Calculated properties

crystal  symmetry  theory  result
ordered Mg$_{0.5}$Cd$_{0.5}$Te$_{0.75}$Se$_{0.25}$  C2, monoclinic  DD-RSH-CAM with spin-orbit coupling  calculated bandgap difference (lowest direct − fundamental, DD-RSH-CAM) 0.00 eV
Bi$_{3}$SbSe$_{6}$  Cm, monoclinic  r2SCAN+rVV10  net spin moment 0.0 μ_B/atom
Na$_{2}$PtH$_{2}$F$_{8}$  C2/m, monoclinic  DD-r2SCANH with spin-orbit coupling  offset of the lowest direct gap above the band gap computed with DD-r²SCANH 0.00 eV
ZrIrSi(201) surface  Pnma, orthorhombic  r2SCAN meta-GGA  WF 4.0 eV
FeCo$_{2}$  I4/mmm, tetragonal  r2SCAN meta-GGA  V/N 11 Å^3/atom
Ti$_{3}$ON$_{3}$  I$\bar{4}$3m, cubic  r2SCAN meta-GGA  shear elastic modulus 125 GPa; Young's modulus E 304 GPa
PbNi$_{7}$Ta$_{16}$O$_{48}$  P$\bar{1}$, triclinic  r2SCAN+U  E$_{form}$ -2.8 eV per atom
Y$_{3}$Ni$_{2}$In$_{3}$(11$\bar{2}$1) surface  P$\bar{6}$2m, hexagonal  r2SCAN meta-GGA  meta-GGA (r2SCAN) adsorption energy for *O -2.36 eV